Calculated properties

Compound; System; Theory; Remark; ΔE_seg for the lowest-energy segregation site, bulk RhAl substitutional reference (negative = attractive) [eV]
Σ3 (112)[1-10] symmetric tilt CSL boundary in CsCl-type RhAl with Rh substituted by S; solute coverage of one atom per 0.87 nm²; PBEsol; not checked against measurements; -1.43